First-principles data

hexagonal La2O3 in P-3m1, F on O's site next to a vacancy of O, charge -3, spin 1, on the O site with 6 La at a mean 2.73 Å and the O site with 4 La at a mean 2.39 Å, about C1 symmetry, nucleus: La with 6 O at 2.41 to 3.16 Å, 3.75 Å from the atom with the most spin
functional: HSE06
remark: hardly checked against measurements for such a metal; the ground state is unsure; the orbital term is left out, and may be large; the isotropic part lacks core polarization
isotropic ¹³⁹La hyperfine coupling a: 43.0 MHz
axial ¹³⁹La hyperfine coupling b (A∥ = a + 2b): 5.59 MHz

gallium zinc oxide (amorphous, 1 Ga per 5 Zn), O atom (neighbours Ga at 1.87 Å (which has 4 O), Zn at 1.89 Å (3 O), Zn at 1.99 Å (4 O), Zn at 2.37 Å (4 O); 2.66 Å from the defect) at an O vacancy (charge +2; the missing O was bonded to 1 Ga and 2 Zn; nearest metals Zn at 2.2 Å, Zn at 2.3 Å, Ga at 2.7 Å, Ga at 3.1 Å and Zn at 3.3 Å)
functional: HSE06 on r2SCAN geometries
remark: such values missed their lab check; a learned potential made the glass; includes a lasting rearrangement of the glass
quadrupole coupling C_Q of ¹⁷O: 3.77 MHz
field-gradient asymmetry η: 0.44

the reaction Rh(cod)* + O* → Rh(cyclo[CCH2CH2CHCHCH2CH2CH])* + OH* on Rh(100), cod: 1,5-cyclooctadiene
functional: RPBE//rev-vdW-DF2
activation barrier from the separately adsorbed reactants: 1.11 eV

0.25 ML O(hcp)/Ru(0001)-(2×2), surface O atom (bonded to 3 Ru, and to W of the adsorbate; 0.1 Å above the adsorbate-free surface's top heavy atom) beside intact adsorbed WCl5, surface coverage 0.99 nm⁻²
functional: r2SCAN ΔSCF on r2SCAN+rVV10 geometries
remark: its lab check passed, but had no case like this
core-level O 1s binding energy (from the Fermi level, calibrated to one measured line): 531.00 eV

yttrium in place of an copper atom in amorphous Cu50Ta50, average over sites
functional: RPBE on r2SCAN geometries
remark: not checked against measurements; a learned potential made the glass; only 2 sites gave a value
substitution energy (against bulk Y and bulk Cu): 1.42 eV

pristine Ta(110), O atom (bonded to H and C, and to 2 Ta of the surface) of intact adsorbed acetic acid, surface coverage 0.81 nm⁻²
functional: RPBE ΔSCF on r2SCAN+rVV10 geometries
remark: not checked against measurements; at best metastable, as a reacted form is lower
core-level O 1s binding-energy shift (relative to O bonded to H and C in gaseous AcOH, after adding the adsorbate-free surface's work function): -1.26 eV

cadmium telluride, tellurium-on-cadmium antisite defect (Te_Cd), charge 0, atom: Te with 3 Te at 2.94 Å, part of the defect
functional: r²SCAN
Bader charge of Te (ground state): 0.12 e
change in the Bader charge of Te (from the perfect crystal): 0.72 e

adsorbed SiH3SiH2 on the silicon-terminated (10-12) surface of TaSi2 already bearing 7.9 CH3 per square nanometer, surface cell area 1.53 nm²
functional: rev-vdW-DF2
remark: the surface itself rearranges; the layer rearranges into a higher form than its reference, and a lower one may exist; an adsorbed state may be short-lived; the layer has a lower arrangement that the search missed
net Bader charge on the adsorbate: -0.52 e
work function change on adsorption: 0.07 eV
highest harmonic wavenumber of the adsorbate: 2137 cm-1

α-cristobalite SiO2(101) slab with 4.9 single Si–OH groups per square nanometer of surface, reaction Zn-O-H* + SiH(NMe2)3 → Zn-O-SiH(NMe2)2* + HNMe2 (next cycle's ligand exchange; following O-H* + ZnMe2 → O-ZnMe* + CH4 and then O-ZnMe* + H2O → O-Zn(OH)* + CH4; the grafted Zn is bonded to one O and one OH of the surface), 1.63 nm² supercell
functional: rev-vdW-DF2//r2SCAN+rVV10
remark: not checked against measurements; the reference surface relaxed to a lower form
reaction energy (from the separated reactants to the separated products): -0.62 eV
reaction energy (from the separated reactants to the separated products, at the best site found): -0.82 eV

OH-terminated amorphous Ta2O5 (4.7 OH nm⁻²), surface Ta atom (bonded to 5 O, and to O of the adsorbate; 3.7 Å below the adsorbate-free surface's top heavy atom) beside intact adsorbed acetic acid, surface coverage 0.79 nm⁻²
functional: PBEsol ΔSCF on r2SCAN+rVV10 geometries
remark: its lab check passed, but had no case like this; one small patch, and a learned potential made the glass; the surface is metastable, as it has a lower form; at best metastable, as a reacted form is lower; less sure for a transition metal in a compound
core-level Ta 4f7/2 binding-energy shift (relative to the substrate's own line): -0.14 eV

BN in F-43m, Co on B's site, charge +1, spin 1/2, about Cs symmetry, nucleus: N with 3 B at 1.56 to 1.57 Å and 1 Co at 1.75 Å, 1.75 Å from the atom with the most spin, mean of 2 alike
functional: HSE06
net p spin on the atom (in its PAW sphere): -0.041 electrons

reaction Cu(dmap)* → Cu* + dmap* on Al/Cu-terminated η2-CuAl(001) (axes b < c < a), dmap: 1-dimethylamino-2-propoxide
functional: optB88-vdW//rev-vdW-DF2
remark: the same calculation in rev-vdW-DF2 missed its lab check; the surface itself rearranges; DFT didn't follow the whole path
activation barrier from the adsorbed reactant: 0.46 eV

monoclinic zirconium oxide, germanium–silicon complex (Ge_Zr–Si_Zr), charge state 0
functional: r²SCAN
remark: such values missed their lab check
initial-state O 1s binding-energy shift from the perfect crystal (one atom 1.4 Å from the defect's centre): -0.04 eV
initial-state O 1s binding-energy shift from the perfect crystal (one atom 1.9 Å from the defect's centre): 0.28 eV
initial-state O 1s binding-energy shift from the perfect crystal (one atom 2.0 Å from the defect's centre): 0.48 eV
initial-state O 1s binding-energy shift from the perfect crystal (one atom 2.3 Å from the defect's centre): 0.28 eV
initial-state O 1s binding-energy shift from the perfect crystal (one atom 2.6 Å from the defect's centre): 0.23 eV
initial-state O 1s binding-energy shift from the perfect crystal (one atom 2.9 Å from the defect's centre, the lower in value of 2 sorts there): 0.24 eV

neutral complex [Pd(NO3)2(H2O)2] in water, square planar, singlet, ligand bound by 2 O; ligand, in any protonation state: nitrate
functional: ωB97M-V/SMD//B3LYP-D4 with no outer waters
intrinsic atomic orbital charge on Pd: 1.05 e
mean intrinsic atomic orbital charge per NO3 ligand: -0.69 e
mean intrinsic atomic orbital charge per water ligand: 0.17 e
intrinsic atomic orbital charge on the most positive H: 0.448 e

germanium, interstitial boron atom (B_i), charge -1, defect conc. 1E20 cm-3, w/o free-carrier scattering
functional: HSE06 (partly with r2SCAN force constants) + T-matrix and Boltzmann transport
remark: the same calculation in r2SCAN missed its lab check on dopants that give free carriers; rough, as its electronic state depends on the k-points
mean phonon-defect scattering rate (0.5 THz): 0.14 ns⁻¹
mean phonon-defect scattering rate (1 THz): 3.6 ns⁻¹
mean phonon-defect scattering rate (1.5 THz): 64 ns⁻¹
mean phonon-defect scattering rate (2 THz): 110 ns⁻¹
mean phonon-defect scattering rate (3 THz): 81 ns⁻¹
mean phonon-defect scattering rate (4 THz): 69 ns⁻¹

rutile GeO2 in P42/mnm, Co on Ge's site, charge -2, spin 3/2, about D2h symmetry
functional: r2SCAN on HSE06 geometries
net spin on all the Co atoms: 2.66 electrons
net spin on all the Ge atoms: 0.02 electrons
net spin on all the O atoms: 0.32 electrons